{"formula": "rhombohedral In2O5Zn2", "sg": "R3m, #160", "xc": "MACE-MPA-0 (machine-learned potential)", "second-order elastic constant C44 [GPa]": 45.74, "polycrystalline Poisson's ratio ν (Hill average)": 0.351, "vL (polycrystal) [km s⁻¹]": 5.675, "transverse sound velocity vt of the polycrystalline aggregate [km s⁻¹]": 2.722, "θD from the mean sound velocity [K]": 382.8}
{"formula": "rhombohedral BaF6Sn", "sg": "R-3m, #166", "case": "+2% uniaxial deformation along [11-20]", "xc": "GGA-PBEsol", "wavenumber of the lowest-lying optical phonon at the Brillouin zone centre (negative if imaginary) [cm-1]": -35.64, "mean electronic dielectric constant ε∞": 2.421, "n∞ (orientational average)": 1.556}
{"formula": "cubic Cu2InSc", "sg": "Fm-3m, #225", "case": "cell parameters taken from GdCu2In", "xc": "HSE", "wavenumber of the lowest-lying optical phonon at the Brillouin zone centre (negative if imaginary) [cm-1]": 83.58}
{"formula": "tetragonal CoRuSc2", "sg": "P4/mmm, #123", "xc": "DFT-LDA", "remark": "without LO-TO splitting", "maximum zone-center phonon frequency (no LO-TO splitting) [cm-1]": 329}
{"formula": "hexagonal AgLuO2", "sg": "P63/mmc, #194", "xc": "r²SCAN", "mass density [g/cm^3]": 8.379, "average nearest-neighbour interatomic distance [Å]": 2.107, "a-axis length [Å]": 3.400, "c-axis lattice parameter [Å]": 12.46, "Ag-site bond length averaged over the 2 nearest neighbours [Å]": 2.068}
{"formula": "Rb2LaScS4", "sg": "P-3m1", "xc": "GGA-PBEsol", "remark": "doubtful", "hole conductivity effective mass (directional harmonic mean) [m_0]": 2.019}
{"formula": "monoclinic PtS6Te2", "sg": "C2/m, #12", "xc": "rev-vdW-DF2", "E_f [eV atom⁻¹]": -0.15}
{"formula": "monoclinic Ga2GeTe4", "sg": "C2/m, #12", "xc": "AM05", "average DOS within approximately ±0.2 eV of the Fermi level [states/eV per atom]": 0.291}
{"formula": "rhombohedral Ca2PtRh3", "sg": "R-3m, #166", "xc": "DFT-LDA", "computed band-gap energy [eV]": 0.00}
{"formula": "hexagonal KNaS", "sg": "P63/mmc, #194", "xc": "r²SCAN", "volume [Å³ per atom]": 25.4}
{"formula": "orthorhombic AgCaSe3Y", "sg": "Cmcm, #63", "xc": "TASK", "computed band-gap energy [eV]": 2.30}
{"formula": "monoclinic Ag2Br2Cl2Hg", "sg": "C2, #5", "xc": "r²SCAN", "volume [Å³ per atom]": 29.8}
{"formula": "tetragonal I6K2LiSc", "sg": "I4/m, #87", "xc": "r²SCAN", "mean electronic dielectric constant ε∞": 3.863, "n∞ (orientational average)": 1.965, "extraordinary minus ordinary refractive index": -0.027}
{"formula": "Mg3Pt2Cu", "sg": "Cmmm", "xc": "r²SCAN", "average DOS within approximately ±0.2 eV of the Fermi level [states/eV per atom]": 0.320}
{"formula": "rhombohedral BaI6K2Sn", "sg": "R3, #146", "case": "+1.6% uniaxial deformation along [11-20]", "xc": "r²SCAN", "E_strained − E_unstrained [meV atom⁻¹]": 0.381, "axial stress under uniaxial loading (tensile positive) [GPa]": 0.160}
{"formula": "hexagonal MgSe2Sn", "sg": "P63mc, #186", "xc": "HISS+SOC", "computed band-gap energy [eV]": 1.53}